Computed values

## N at the Σ9 symmetric tilt GB in fcc Cu with boundary plane (114) and tilt axis [1-10], interstitial segregant, 3.69 atoms/nm² of boundary
LAK + Landauer transport results
remark: the same calculation in r2SCAN missed its lab check on pure metals' clean boundaries; a lower structure may exist; may not be converged
specific resistance added to the clean boundary's: 0.313 fΩ m²
specific resistance: 0.435 fΩ m²
mean electron reflection probability: 33.0 %
Landauer conductance per area: 0.7576 ×10¹⁵ S/m²

## Ruddlesden-Popper Sr4Ti3O10 with 1 K for Sr and 1 Ta for Ti in 2 formula units, lowest arrangement found, stress-free, space group C2
HSE06 on r2SCAN+rVV10 geometries results
remark: not checked against measurements
computed band gap: 3.37 eV

## quartz (SiO2) (P3_221, trigonal), nearest-neighbor Ge_Si–Ga_Si pair, charge 0, spin 1/2, about C1 symmetry, nucleus: O with 1 Ge at 1.81 Å and 1 Ga at 2.01 Å, with the most spin
r2SCAN on HSE06 geometries results
remark: HSE06, which gave the structure, may spread the hole too far; in a test radical the isotropic part was over 25% off the all-electron value
isotropic ¹⁷O hyperfine coupling a: -86.8 MHz
axial ¹⁷O hyperfine coupling b (A∥ = a + 2b): -114 MHz

## 1T-SnS2-monolayer-supported Sn3 cluster, minimum-energy configuration found, non-reacted with the surface
r2SCAN+rVV10 results
remark: this method missed its lab check
binding energy per atom against isolated adatoms (positive if bound): 0.28 eV
energy to detach one atom as an isolated adatom: 0.68 eV
binding energy per atom against free atoms (positive if bound): 2.60 eV

## clean Ge(100)-p(2×2) surface with asymmetric dimers, surface Ge atom (bonded to 3 Ge, and to Si of the adsorbate; 0.3 Å below the adsorbate-free surface's top heavy atom; one of 3 alike) beside the adsorbed product of the step SiCl3* → SiCl2* + Cl* (earlier: Si2Cl6 dissociates at its bond to SiCl3; SiCl3 = trichlorosilyl), coverage = 0.78/nm2
r2SCAN ΔSCF on r2SCAN+rVV10 geometries results
remark: its lab check passed, but had no case like this; a 3p hole stands in for the 3d one; the product may have lower forms
core-level Ge 3d5/2 binding energy (from the vacuum level of the adsorbate-free surface, calibrated to one measured line): 33.76 eV
core-level Ge 3d5/2 binding-energy shift (relative to the substrate's own line): -0.04 eV
initial-state part of the Ge 3d5/2 shift (relative to the substrate's own line): -0.04 eV
final-state (screening) part of the Ge 3d5/2 shift (relative to the substrate's own line): 0.00 eV

## the reaction Ni(acac)2* → Ni(acac)* + acac* on Ni/Si-terminated NiSi(111) precovered with 5.2 Cl per nm², 1.54 nm² cell, acac: acetylacetonate
r2SCAN+rVV10//rev-vdW-DF2 results
remark: the same calculation in rev-vdW-DF2 missed its lab check on clean surfaces' barriers; the layer rearranges into a higher form than its reference, and a lower one may exist; the search may have missed a lower arrangement of the layer; a lower path may have been missed; the saddle is mainly another motion than the bond's breaking; DFT didn't follow the whole path
activation barrier from the adsorbed reactant: 0.42 eV

## Al3Zr (I4/mmm, tetragonal), free-standing [110] NW (diameter 0.96 nm), D0₂₃-type, 24 atoms per period along the axis, Al18Zr6
PBEsol on rescaled r2SCAN geometries results
remark: not checked against measurements
excess energy over the bulk crystal (0 K): 0.808 eV/atom
excess energy per nominal surface area (0 K): 1.82 J/m²

## reaction Si3H8* → SiH3SiH2SiH2* + H* on Si-terminated MnP-type RhSi(011) (axes b < a < c) precovered with 4.4 PF3 per nm², lateral cell area: 1.58 nm²
r2SCAN+rVV10//rev-vdW-DF2 results
remark: the same calculation in rev-vdW-DF2 missed its lab check on clean surfaces' barriers; it may split as it lands; the saddle has no imaginary mode on a rigid slab; the top lies below the separated reactants or products
activation barrier from the adsorbed reactant: -0.08 eV

## amorphous Ga2O3, O atom (bonded to 3 Ga; 2.84 Å from the defect) at interstitial H (charge -1; as H on metal; nearest metals Ga at 1.5 Å, Ga at 2.6 Å, Ga at 3.4 Å, Ga at 3.4 Å and Ga at 3.5 Å)
HSE06 on r2SCAN geometries results
remark: such values missed their lab check; a learned potential made the glass; usually not the lowest form at this charge
quadrupole coupling C_Q of ¹⁷O: 5.10 MHz

## diamond cubic Si, nearest-neighbor Se_Si–Sb_Si pair, charge 0, spin 1/2, about C3v symmetry, nucleus: Si with 4 Si at 2.36 Å, 4.46 Å from the atom with the most spin, mean of 3 alike
PBEsol on HSE06 geometries results
remark: probably depends on the cell's size
net spin on the atom (in its Voronoi cell): 0.003 electrons

## amorphous In-Ga-Zn oxide (In:Ga:Zn = 2:1:1), In atom (bonded to 5 O; 3.65 Å from the defect) at an O vacancy with one H 2.3 Å away (charge -1; as H on metal; the missing O was bonded to 1 In and 2 Ga; the metals nearest to the vacant site are Ga at 1.7 Å, In at 1.7 Å, Ga at 2.2 Å, Zn at 3.2 Å and In at 3.2 Å)
DFT-r2SCAN results
remark: such values missed their lab check, which had only other elements; a learned potential made the glass; it may ionize in a larger cell; metals trap two of the electrons, and in HSE06 such forms are almost never as stable as charge +1
quadrupole coupling C_Q of ¹¹⁵In: -342 MHz
field-gradient asymmetry η: 0.89

## bilayer WSi2N4 in the parallel AbBcBbA BcCaCcB configuration, anion sites in capitals, lowest plane first, at a biaxial strain of -2%
DFT (LDA) results
remark: not checked against measurements
valence band maximum relative to the vacuum above: -5.534 eV
conduction band minimum relative to the vacuum above: -3.267 eV

## amorphous In-Ga-Zn oxide (In:Ga:Zn = 1:2:1), O atom (bonded to 1 In and 2 Ga; 2.89 Å from the defect) at an O vacancy holding one H (charge -1; as H on metal; the missing O was bonded to 2 In and 1 Ga; nearest metals Zn at 1.6 Å, Ga at 1.7 Å, In at 2.3 Å, In at 2.5 Å and In at 3.7 Å)
LAK on r2SCAN geometries results
remark: such values missed their lab check; a learned potential made the glass; metals trap two of the electrons, and in HSE06 such forms are almost never as stable as charge +1
quadrupole coupling C_Q of ¹⁷O: 5.47 MHz

## diffusion of W in bulk bcc Mo
DFT-r2SCAN results
remark: this method missed its lab check
migration barrier of the pair of substitutional W and a vacancy on Mo sites: 1.65 eV

## layer of adsorbed CH3O on aluminum-terminated NiAl (100), lateral cell area: 1.0 nm²
rev-vdW-DF2 results
remark: not checked against measurements; the surface itself rearranges; at best metastable in rev-vdW-DF2; may be far too high, as forms that rebuild the surface were set aside
mean formation energy per adsorbate (13.1 per nm², against CH4(g), H2O(g) and H2(g)): 0.32 eV

## a-Ga-Zn-O (cation ratio Ga:Zn = 1:2), O atom (of a hydroxyl; neighbours Ga at 1.91 Å (which has 4 O), Zn at 2.02 Å (4 O); H at 0.984 Å; 0.98 Å from the defect) at interstitial H (charge +1; as a hydroxyl; nearest metals Ga at 2.5 Å, Zn at 2.5 Å, Zn at 2.8 Å, Ga at 3.0 Å and Zn at 3.3 Å)
HSE06 on r2SCAN geometries results
remark: such values missed their lab check; a learned potential made the glass; includes a lasting rearrangement of the glass
quadrupole coupling C_Q of ¹⁷O: 7.44 MHz
field-gradient asymmetry η: 0.49